First-principles data

HSE06-D3(BJ)//r2SCAN+rVV10 predicts that the reaction Ga-N-H* + AlCl3 → Ga-N-AlCl2* + HCl (next cycle's ligand exchange; following N-H* + GaMe3 → N-GaMe2* + CH4 and then N-GaMe2* + NH3 → N-GaMe(NH2)* + CH4 and then N-GaMe(NH2)* + NH3 → N-Ga(NH2)2* + CH4; the grafted Ga is bonded to one N and one NH2 of the surface) on β-phase Si3N4(0001) at coverages of 6.0 NH2 nm⁻² and 6.0 NH nm⁻² (computational cell spanning 1.50 nm^2) (remark: other bonds change too) has a theoretical gap of the thin slab with its surface states (after the step, with any gaseous product gone) of 4.02 eV, a highest occupied level of the slab (after the step, with any gaseous product gone, relative to vacuum) of -5.44 eV and a lowest unoccupied level of the slab (after the step, with any gaseous product gone, relative to vacuum) of -1.43 eV.

HSE06-D3(BJ)//r2SCAN+rVV10 predicts that the reaction Ga(CH3)2* + H* → GaCH3* + CH4(g) (elimination from an adsorbed fragment; the group's CH3 leaves with the other site's H) at the two atoms of one dimer (Ge-Ga(CH3)2 and Ge-H) on (2×1)-reconstructed Si(001) slab with the remaining surface sites capped by H atoms (computational cell spanning 2.36 nm^2) (remark: its k-points omit Γ, so the gap may be too wide) has a theoretical gap of the thin slab with its surface states (before the step) of 2.42 eV, a highest occupied level of the slab (before the step, relative to vacuum) of -5.45 eV, a lowest unoccupied level of the slab (before the step, relative to vacuum) of -3.04 eV, a theoretical gap of the thin slab with its surface states (at the transition state) of 2.16 eV, a theoretical gap of the thin slab with its surface states (after the step, with any gaseous product gone) of 1.99 eV and a highest occupied level of the slab (after the step, with any gaseous product gone, relative to vacuum) of -4.97 eV.

HSE06-D3(BJ)//r2SCAN+rVV10 gives the reaction O-ZnCl* + H2O → O-Zn(OH)* + HCl (co-reactant's ligand exchange; following O-H* + ZnCl2 → O-ZnCl* + HCl; the grafted Zn is bonded to one O and one OH of the surface) on OH-terminated α-cristobalite SiO2(101) with 4.9 OH nm⁻² as single silanols (computational cell spanning 1.63 nm^2) a theoretical gap of the thin slab with its surface states (before the step) of 6.91 eV, a highest occupied level of the slab (before the step, relative to vacuum) of -8.77 eV, a lowest unoccupied level of the slab (before the step, relative to vacuum) of -1.86 eV, a theoretical gap of the thin slab with its surface states (at the transition state) of 5.98 eV, a theoretical gap of the thin slab with its surface states (after the step, with any gaseous product gone) of 6.75 eV and a highest occupied level of the slab (after the step, with any gaseous product gone, relative to vacuum) of -8.39 eV.

HSE06-D3(BJ)//r2SCAN+rVV10 predicts that the etch step (*Ge)2GeCl2 + HF(g) → (*Ge)GeCl2F + *GeH (HF breaking the Ge-Ge back bond; once the site has reacted with 1 Cl2) on germanium (100) surface in the 2×1 reconstruction with one chlorine atom at each end of every dimer (lateral cell size: 1.28 nm²) (remark: includes the strain of a crowded layer; its k-points omit Γ, so the gap may be too wide) has a theoretical gap of the thin slab with its surface states (before the step) of 1.66 eV, a highest occupied level of the slab (before the step, relative to vacuum) of -6.68 eV, a lowest unoccupied level of the slab (before the step, relative to vacuum) of -5.02 eV and a theoretical gap of the thin slab with its surface states (with the products adsorbed) of 1.79 eV.